First-principles data

1. CaCuPN (P4/nmm): PBEsol bulk modulus 111 GPa
2. Ba₂BO₃Br (P-3m1): HISS+SOC bulk modulus 49 GPa